Computed values

| crystal | system | theory | remark | result |
|---|---|---|---|---|
| amorphous InGaZnO<sub>4</sub> with a low mass density of 5.24 g cm⁻³ | O atom (bonded to 2 In and 2 Zn at 2.01 to 2.20 Å), melt-quench model no. 4, without defects | r2SCAN with semicore states | such values missed their lab check; a learned potential made the glass | quadrupole coupling C_Q of ¹⁷O 3.04 MHz |
| gaseous WMe5⁺ | singlet, cation of: pentamethyltungsten | ωB97M-V//ωB97X-D3(BJ) | - | electronic energy of the triplet relative to the singlet 0.45 eV |
| splitting of CHCHCC* into C<sub>2</sub>H<sub>2</sub>* + C2* on the mixed aluminum/rhodium-terminated RhAl(110) surface | - | RPBE//rev-vdW-DF2 | - | activation barrier from the adsorbed reactant 1.60 eV |
| vacuum-separated ZrO<sub>2</sub> (111) slab containing 4 cation planes and constructed from the non-centrosymmetric orthorhombic structure (space group Pca2_1) | bulk P ∥ c, clean slab | r2SCAN+rVV10 | not checked against measurements; the k-mesh can miss a band edge | electron affinity (from the bulk band edge, polarization's positive face) 2.51 eV; electron affinity (from the bulk band edge, polarization's negative face) 3.58 eV |